gallium nitride, (Be_Ga–V_Ga) defect complex, total magnetic moment 2 μB for q = 0 and 3 μB for q = -1 by DFT-HSE06 (remark: the same atoms are lower as another defect; may be a broken-symmetry spin state; the spin is unsure; the carrier changes its orbital on the way; such barriers missed their lab check, and real ones can be far lower) -> Marcus capture barrier (hole capture at charge -1) 0.15 eV
hydroxylated monoclinic HfO2(-111) with 2.3×10¹⁴ cm⁻² terminal and 2.3×10¹⁴ cm⁻² bridging OH groups, reaction Ni(CO)4 → Ni(CO)3* + CO (neutral ligand's displacement), 1.31 nm² supercell by transition-state theory on r²SCAN+rVV10 (remark: not checked against measurements) -> log10 of the rate of crossing the barrier in s⁻¹ (from the gas at 1 Torr, per free site, 100 °C) -3.5, log10 of the rate of crossing the barrier in s⁻¹ (from the gas at 1 Torr, per free site, 200 °C) -2.5, log10 of the rate of crossing the barrier in s⁻¹ (from the gas at 1 Torr, per free site, 300 °C) -1.9, log10 of the rate of crossing the barrier in s⁻¹ (from the gas at 1 Torr, per free site, 400 °C) -1.4, log10 of the rate constant of crossing the barrier in s⁻¹ (from the adsorbed state, 100 °C) -1.5, log10 of the rate constant of crossing the barrier in s⁻¹ (from the adsorbed state, 200 °C) 1.6
hexafluoroacetylacetone (enol) adsorbed on a free monolayer of h-BN, coverage 0.74 per nm², intact by r²SCAN+rVV10 -> net Bader charge on the adsorbate -0.04 e, vacuum level shift on adsorption 0.07 eV
GaF3 in the amorphous phase, reaction Ga(Me2amd)2* + F* + H(Me2amd)(g) → Ga(Me2amd)3* + HF(g) (Me2amd = N,N'-dimethylacetamidinate) at a top Ga atom (originally bonded to 5 F), 1.39 nm² supercell by RPBE//r²SCAN+rVV10 (remark: not checked against measurements; a state may be metastable; crowded by its periodic images; one site of one small amorphous model) -> reaction energy of the ligand's uptake 0.55 eV
reaction (CH3)2NNH2* → N(CH3)2* + NH2* on Ir(111) precovered with 2.5 Me-amd per nm², 1.61 nm² cell, Me-amd: N,N'-dimethylacetamidinate by harmonic transition-state theory on r²SCAN+rVV10//rev-vdW-DF2 (remark: the same calculation in rev-vdW-DF2 missed its lab check on clean surfaces' barriers; any barrier to entering the layer is left out; may be too fast, as any rise to the separated fragments isn't counted) -> log10 of the reaction probability per collision from the gas (300 °C, if the layer doesn't block it) 0.0
near-interface V_Ga at SiO2/GaN(1-100), 4.3 Å deep in GaN, measured from interface 2, 4-fold coordinated by N by DFT-HSE06 (remark: one site in one model; this method missed its lab check) -> isotropic N-14 hyperfine coupling of the atom with the most spin (charge state 0) 12.2 MHz
zinc-blende GaAs [F-43m], Ir on Ga's site, net spin 2 μB at charge 0 and 3 μB at charge -1 by DFT-HSE06 (remark: the spin is unsure; such values missed their lab check) -> relaxation energy (charge 0, from the geometry of charge -1) 0.14 eV, Huang Rhys factor (charge 0, from the geometry of charge -1) 10, effective phonon energy (charge 0, along the 0/-1 configuration coordinate) 13 meV, relaxation energy (charge -1, from the geometry of charge 0) 0.15 eV, Huang Rhys factor (charge -1, from the geometry of charge 0) 10, effective phonon energy (charge -1, along the 0/-1 configuration coordinate) 14 meV
zinc oxide, (Li_Zn–V_O) defect complex, charge 0, spin 1/2, about Cs symmetry, nucleus: O with 4 Zn at 1.93 to 1.99 Å, 4.56 Å from the atom with the most spin by r²SCAN on HSE06 geometries (remark: this charge is never the stable one; in a test radical the isotropic part was over 25% off the all-electron value) -> isotropic ¹⁷O hyperfine coupling a -13.4 MHz, axial ¹⁷O hyperfine coupling b (A∥ = a + 2b) -2.86 MHz